First-principles data

Formula; Space group; Case; Method; Remark; Result
Nb4O5; P42/nmc, No. 137; point defect Sn_Nb, 1 of 16 replaced; HSE06; doubtful: a missing or small moment may come from starting with too little spin, or none; electronic DOS in a window of about ±0.4 eV centered on the Fermi energy 0.150 states/eV per atom
Ca8BiSb5; I-4, No. 82; -; HSE06; -; electronic DOS in a window of about ±0.4 eV centered on the Fermi energy 0.515 states/eV per atom
Mo3Pd13; Amm2, No. 38; point defect Cu_Pd (site 1 of 7), 1 of 26 replaced; r²SCAN; -; electronic DOS in a window of about ±0.4 eV centered on the Fermi energy 0.829 states/eV per atom
V4Co5RhPt2; Cm, No. 8; -; optPBE-vdW; -; "electronic DOS in a window of about ±0.4 eV centered on the Fermi energy 1.145 states/eV per atom; V2Rh3Pt–V2Co3Pt mixing energy (Cmmm endmembers as reference) 5.693 meV/atom"
CoAl4; I4/mmm, No. 139; point defect Al_Co^0, calculated in a cell of 25 atoms; PBEsol; -; electronic DOS in a window of about ±0.4 eV centered on the Fermi energy 0.393 states/eV per atom
Ti3Cu; Pm-3n, No. 223; -; SOGGA; -; electronic DOS in a window of about ±0.4 eV centered on the Fermi energy 1.253 states/eV per atom
Pd2SnTe3Se3; Cm, No. 8; point defect V_Se^0 (next to 2 Pd and 1 Sn), calculated in a cell of 27 atoms; r²SCAN; -; electronic DOS in a window of about ±0.4 eV centered on the Fermi energy 0.437 states/eV per atom
NbMoS2Se2; Pm, No. 6; point defect V_S^0 (site 1 of 4), calculated in a cell of 24 atoms; r2SCAN+rVV10; -; electronic DOS in a window of about ±0.4 eV centered on the Fermi energy 0.458 states/eV per atom
Cu9ZnGa2; P4/mmm, No. 123; point defect V_Cu^0 (site 2 of 4), calculated in a cell of 48 atoms; r2SCAN+D3(BJ)-ATM+SOC; -; electronic DOS in a window of about ±0.4 eV centered on the Fermi energy 0.285 states/eV per atom
majindeite (Mg2Mo3O8); -; point defect Si_O (next to 2 Mg and 2 Mo), 1 of 16 replaced; r2SCAN-L; doubtful: the cells may differ in a second way, such as a distortion that only some of them made, so their differences needn't come from the stated change; electronic DOS in a window of about ±0.4 eV centered on the Fermi energy 0.211 states/eV per atom
tetragonal Pt3Al; P4/mbm, No. 127; point defect Ru_Al, 1 of 8 replaced; MVS; doubtful: the run may have ended in a false, metastable or unconverged electronic or spin state; "electronic DOS in a window of about ±0.4 eV centered on the Fermi energy 0.751 states/eV per atom; spin polarization near the Fermi level -1.02 %; net magnetic moment of the simulation cell (spin only) 0.589 μ_B; largest on-site spin moment 0.049 μ_B"
Hf2PdNiSi4; Pm; -; r²SCAN; -; electronic DOS in a window of about ±0.4 eV centered on the Fermi energy 0.448 states/eV per atom
BaRh2Cd; Pmmn, No. 59; -; r²SCAN; -; electronic DOS in a window of about ±0.4 eV centered on the Fermi energy 0.843 states/eV per atom
Sc9ZrAl2; P4/mmm, No. 123; -; v2-sregTM; -; electronic DOS in a window of about ±0.4 eV centered on the Fermi energy 1.317 states/eV per atom
manganese dioxide (MnO2); Pnnm, No. 58; point defect V_O^0, calculated in a cell of 24 atoms; BEEF-vdW; -; "electronic DOS in a window of about ±0.4 eV centered on the Fermi energy 0.274 states/eV per atom; spin polarization near the Fermi level -1.64 %; net magnetic moment of the simulation cell (spin only) 0.171 μ_B; largest on-site spin moment 3.103 μ_B"
Mn4Co8Al2SnSi; C2/m, No. 12; -; SOGGA; -; "electronic DOS in a window of about ±0.4 eV centered on the Fermi energy 0.501 states/eV per atom; spin polarization near the Fermi level 66.23 %; largest on-site spin moment 2.911 μ_B"
niobium metal (Nb); -; -; r²SCAN; -; electronic DOS in a window of about ±0.4 eV centered on the Fermi energy 1.376 states/eV per atom
CrRu2; Pnma; -; HSE06; -; electronic DOS in a window of about ±0.4 eV centered on the Fermi energy 0.515 states/eV per atom
Hf5TiC2N4; C2/m; Zr substituting for Hf (site 2 of 3), 10% Zr; rSCAN; -; electronic DOS in a window of about ±0.4 eV centered on the Fermi energy 0.273 states/eV per atom
Ti7Cu3Al4; P4mm, No. 99; point defect Nb_Ti (site 3 of 7), 14.3% Nb-doped; PBEsol; -; electronic DOS in a window of about ±0.4 eV centered on the Fermi energy 0.898 states/eV per atom
Zr2Ge; P31m, No. 157; -; r²SCAN; -; electronic DOS in a window of about ±0.4 eV centered on the Fermi energy 0.673 states/eV per atom
HfNbCN; P3m1; neutral Hf vacancy (next to 6 N), 32-atom cell; LAK; -; electronic DOS in a window of about ±0.4 eV centered on the Fermi energy 0.305 states/eV per atom
NbNi35; P-6m2, No. 187; -; OFR2; -; "electronic DOS in a window of about ±0.4 eV centered on the Fermi energy 1.534 states/eV per atom; spin polarization near the Fermi level -64.19 %; largest on-site spin moment 0.669 μ_B"
Mg3NbCo8; P3m1, No. 156; -; PBEsol; -; "electronic DOS in a window of about ±0.4 eV centered on the Fermi energy 1.170 states/eV per atom; spin polarization near the Fermi level -38.55 %; largest on-site spin moment 1.265 μ_B"
CaCu4As2; P42/mnm, No. 136; -; HSE06; -; electronic DOS in a window of about ±0.4 eV centered on the Fermi energy 0.120 states/eV per atom
Ti2MnIr2CuGa2; P-4m2; -; r2SCAN+SOC; -; electronic DOS in a window of about ±0.4 eV centered on the Fermi energy 0.348 states/eV per atom
Co3PdNi4; Pmm2, No. 25; point defect Au_Pd, 1 of 4 replaced; PBEsol; -; "electronic DOS in a window of about ±0.4 eV centered on the Fermi energy 1.201 states/eV per atom; spin polarization near the Fermi level -65.50 %; net magnetic moment of the simulation cell (spin only) 31.44 μ_B; largest on-site spin moment 1.790 μ_B"
Rb2Sc2Bi2Se; I4/mmm, No. 139; point defect Sc_Bi^0, calculated in a cell of 35 atoms; HISS; doubtful: the average over energy may be far from the value at the Fermi level itself, and can even change the other way; electronic DOS in a window of about ±0.4 eV centered on the Fermi energy 0.148 states/eV per atom
Pt2Cu; P3m1, No. 156; point defect Mn_Cu (next to 3 Cu and 9 Pt), 1 of 12 replaced; PBEsol; -; "electronic DOS in a window of about ±0.4 eV centered on the Fermi energy 0.820 states/eV per atom; spin polarization near the Fermi level 1.32 %; net magnetic moment of the simulation cell (spin only) 4.254 μ_B; largest on-site spin moment 3.788 μ_B"
TaMoS3Se; P-3m1, No. 164; point defect V_Mo^0, calculated in a cell of 36 atoms; r²SCAN; -; electronic DOS in a window of about ±0.4 eV centered on the Fermi energy 0.360 states/eV per atom
SrYIr4; F-43m; -; PBEsol+SOC; -; electronic DOS in a window of about ±0.4 eV centered on the Fermi energy 0.824 states/eV per atom
SrIrZnSn; R3m, No. 160; point defect Sb_Sn, 1 of 8 replaced; HSE06; -; electronic DOS in a window of about ±0.4 eV centered on the Fermi energy 0.295 states/eV per atom